| Crystal | Case | Method | Remark | E$_{B}$(C 1s) (adsorbate-free surface E$_{vac}$ = 0, calibrated to one experimental line) [eV] |
|---|---|---|---|---|
| dried a-SiO$_{2}$ slab with a free OH coverage of 1.4 nm⁻² and strained Si exposed at the surface | C atom (in C4F6; bonded to 2 F and C) of reacted hexafluorobutadiene (inserted into a surface Si-O bond), adsorbate coverage of 0.69 per nm² | r²SCAN ΔSCF on r²SCAN+rVV10 geometries | its lab check passed, but had no case like this; one small patch, and a learned potential made the glass; the surface is metastable, as it has a lower form; other products may be lower | 295.46 |